ordered Mg$_{0.75}$Cd$_{0.25}$Te (P$\bar{4}$3m), B$_\text{Te}$ center, an ordered alloy / r²SCAN+rVV10 / B–Te nearest-neighbour bond length for charge +4 2.29 Å / Δr(B) from the lattice site, q = +4 2.99 Å / B–Cd nearest-neighbour bond length for charge +3 2.21 Å / Δr(B) from the lattice site, q = +3 2.89 Å / B–Te nearest-neighbour bond length for charge +2 2.28 Å / Δr(B) from the lattice site, q = +2 2.15 Å